{"compound": "trigonal Cd1 Sn1 Te2", "space_group": "P3m1, no. 156", "system": "biaxial ε∥ = -1.5%, (0001) plane", "method": "r²SCAN+rVV10", "volume [Å³/atom]": 36.2}
{"compound": "rhombohedral Ge3 Se8 Te1", "space_group": "R-3m, no. 166", "method": "rVV10", "elastic constant C33 [GPa]": 33.04, "elastic constant C44 [GPa]": 9.64, "Poisson's ratio (Hill average)": 0.312}